- Ge2Si (I4/mmm): GGA-PBE atomic volume 18.7 Å^3/atom
- SrTi2SnO6 (P4/mmm): GGA-PBEsol atomic volume 11.9 Å^3/atom